Computed values

- α-cristobalite SiO2(101) with 4.9 single silanols per nm², adsorbed product of the step Hf-O-H* + ZrCl4 → Hf-O-ZrCl3* + HCl (earlier: HfCl4 binds at O-H and loses Cl as HCl, then H2O replaces the grafted group's Cl with OH, releasing HCl (three times)), coverage 0.61 per nm²: r2SCAN on r2SCAN+rVV10 geometries (remark: the product may have lower forms) change in vacuum level on adsorption (after minus before) -0.02 eV
- H:Si0.5Ge0.5(100)-(2×1) with both atoms of every dimer singly H-terminated, adsorbed product of the step Si-H* + HfCl4 → Si-HfCl3* + HCl, coverage 0.82 per nm²: r2SCAN on r2SCAN+rVV10 geometries (remark: one random arrangement of the alloy; the product may have lower forms) change in vacuum level on adsorption (after minus before) 0.12 eV
- hydrogen-passivated Si(100)-2×1 surface with a single H on every dimer atom, adsorbed product of the step Si-H* + AlMe3 → Si-AlMe2* + CH4, coverage 0.85 per nm²: r2SCAN on r2SCAN+rVV10 geometries (remark: the product may have lower forms) change in vacuum level on adsorption (after minus before) -0.25 eV
- amorphous Al2O3 with 7.2 F per nm², intact adsorbed AlEt3, coverage 0.90 per nm²: r2SCAN on r2SCAN+rVV10 geometries (remark: one small patch, and a learned potential made the glass; the surface is metastable, as it has a lower form; partly dissociated, with a bond stretched by over 18%; a bond of the surface opens) change in vacuum level on adsorption (after minus before) -0.83 eV
- amorphous Si3N4 with 4.3 NH2 and 4.3 NH per nm², intact adsorbed AlMe3, coverage 0.86 per nm²: r2SCAN on r2SCAN+rVV10 geometries (remark: one small patch, and a learned potential made the glass; the surface is metastable, as it has a lower form) change in vacuum level on adsorption (after minus before) 0.95 eV
- AlN(0001) with its top Al layer fully capped by NH2 and NH3 in a 3:1 ratio, reacted HCOOH (split into CHO2 (with no bond to the surface) and H (on N)), coverage 1.00 per nm²: r2SCAN on r2SCAN+rVV10 geometries (remark: the slab has an unscreened polarization field; other products may be lower) change in vacuum level on adsorption (after minus before) 1.05 eV
- OH-terminated 4H-SiC(0001) (one OH per surface Si atom), reacted atomic O (turned into HO2 (with OH from the slab, on Si)), coverage 1.02 per nm²: r2SCAN on r2SCAN+rVV10 geometries (remark: an idealized termination; other products may be lower) change in vacuum level on adsorption (after minus before) 0.26 eV
- bare amorphous InGaZnO4, intact adsorbed InCl3, coverage 0.86 per nm²: r2SCAN on r2SCAN+rVV10 geometries (remark: one small patch, and a learned potential made the glass) change in vacuum level on adsorption (after minus before) 0.33 eV